We ran rVV10 on CuSnO2 (P4mm) and found that its lowest q = 0 optical phonon frequency ν_opt (minus sign if imaginary) is 145.6 cm^-1.